compound	space group	system	method	remark	result
ZrHf2S6	-	sheet	r2SCAN+rVV10	-	electron affinity 5.20 eV
L12 GaFe<sub>3</sub>	Pm-3m, cubic	biaxial ε<sub>∥</sub> = +1.5%, (001) plane	r2SCAN	-	magnetic moment 1.83 μB per atom
ZrMoC2	P4/mmm	-0.75% biaxial strain in the (001) plane	PBEsol	-	volume 11.1 Å³ per atom
Zn<sub>2</sub>RuLi	Fm-3m, cubic	-	PET-OMAD-S (machine-learned potential)	-	formation energy -0.09 eV per atom
MnCdSe<sub>2</sub>	P3m1, trigonal	-	PBE	-	calculated band gap 0.20 eV
Mo3WS8	Imm2	-	optB88-vdW	without LO-TO splitting	highest zone-center phonon 451 cm⁻¹
Al<sub>3</sub>PAsSb	Imm2, orthorhombic	in the unit cell of Ga<sub>3</sub>PAsSb	PBEsol	-	mean distance to the nearest neighbour 2.453 Å; mean distance from the Al site to its 4 nearest neighbours 2.487 Å
ordered Sn<sub>0.5</sub>Si<sub>0.5</sub>O<sub>2</sub>	C2/m, monoclinic	-	HSE06@PBE	-	calculated band gap 4.55 eV